According to HSE, F on O's site next to Ti on Mg's site in MgO (Fm-3m) (charge 0, spin 3/2, about Cs symmetry, nucleus: F with 3 Mg at 2.00 to 2.04 Å and 1 Ti at 2.28 Å, part of the defect, 2.28 Å from the atom with the most spin) (remark: in a test radical the isotropic part was over 25% off the all-electron value) has a smallest-magnitude principal value of the ¹⁹F hyperfine tensor of 182 MHz, a principal value of A(¹⁹F) with the second-largest magnitude of 208 MHz, a largest-magnitude ¹⁹F HFC tensor principal component of 232 MHz and an AFC^core(¹⁹F) of -11.8 MHz.